Simulation summary

DLPNO-CCSD(T)/CBS//B3LYP-D4 plus ωB97M-V/SMD solvation predicts that the attack of aqueous OH⁻ that breaks the Si–Si bond of the Si cluster model SiH<sub>3</sub>-SiH<sub>3</sub> (microsolvated by 3 extra waters, 1 mol/L etchant, associative route) (remark: this method missed its lab check) has a Gibbs energy barrier at 25 °C (largest rise from the reactants or any minimum reached first) of 56.0 kJ/mol and a log10 of the Eyring rate per bond in s⁻¹ (25 °C, 1 mol/L of etchant) of 3.0.